At the HSE06 level, Ni₂Si(101̄0) surface (P6̄2m) (slab thickness = 5.5 Å) shows a N(E) within ~0.2 eV of E_F of 0.318 states/eV per atom.

At the PBEsol level, the (100) surface of NpPd2Si2 (I4/mmm) (4.0 Å film) (remark: not the ground state) shows a N(E) within ~0.2 eV of E_F of 1.837 states/eV per atom, a spin polarization near E_F of 63.91 % and a maximum site-projected spin moment of 3.654 μB.

According to r2SCAN, the (010) surface of Pt5Sn (Cmmm) (11.9 Å film) has a N(E) within ~0.2 eV of E_F of 0.780 states/eV per atom.

According to PBEsol+SOC, NaCl-type PuSb(001) surface (slab thickness = 9.2 Å) has a N(E) within ~0.2 eV of E_F of 3.697 states/eV per atom, a maximum site-projected spin moment of 4.704 μB and a maximum on-site orbital magnetic moment (absolute value) of 3.034 μB.

According to r2SCAN, Ti₄C₂SSe(112̄0) surface (P6̄m2) (slab thickness = 8.0 Å) has a N(E) within ~0.2 eV of E_F of 0.515 states/eV per atom.

According to vdW-DF3-opt1, V5Ir4Pt (P4/mmm) has a N(E) within ~0.2 eV of E_F of 1.060 states/eV per atom.

At the r2SCAN+D3(BJ) level, Ti₅VRh₆(001) surface (Immm) (slab thickness = 18.1 Å) shows a N(E) within ~0.2 eV of E_F of 0.722 states/eV per atom.

At the WC level, VNiGa(112̄0) surface (P6₃/mmc) (slab thickness = 8.2 Å) shows a N(E) within ~0.2 eV of E_F of 0.837 states/eV per atom.

At the r2SCAN+SOC level, V5GaAl2 (I4/mmm) shows a N(E) within ~0.2 eV of E_F of 0.767 states/eV per atom.

At the vdW-DF-cx level, the (001) surface of WRh3 (Pmmn) (14.2 Å film) shows a N(E) within ~0.2 eV of E_F of 1.028 states/eV per atom.

At the HSE06 level, BaRh₂GeP(100) surface (I4mm) (slab thickness = 6.0 Å) shows a N(E) within ~0.2 eV of E_F of 0.354 states/eV per atom.

At the HISS level, TaRuCo₂(100) surface (I4/mmm) (slab thickness = 9.2 Å) shows a N(E) within ~0.2 eV of E_F of 0.488 states/eV per atom.